Computed values

Formula, System, Functional, Remark, Quadrupole coupling C_Q of ⁶⁷Zn [MHz], Field-gradient asymmetry η
a-InGaZnO4 model prepared by cooling at 270 K/ps, "Zn atom (with a share of the trapped electrons; neighbours O at 1.97, 2.13 and 2.17 Å; nearest metal In at 2.63 Å; 1.83 Å from the defect) at an O vacancy holding one H (charge -1; as H on metal; the missing O was bonded to 2 In, 1 Ga and 1 Zn; nearest metals Zn at 1.8 Å, In at 1.8 Å, Ga at 1.9 Å, In at 2.7 Å and Ga at 3.3 Å)", r2SCAN, "such values missed their lab check; a learned potential made the glass; it may ionize in a larger cell; metals trap two of the electrons, and in HSE06 such forms are almost never as stable as charge +1; includes a lasting rearrangement of the glass", -16.9, 0.54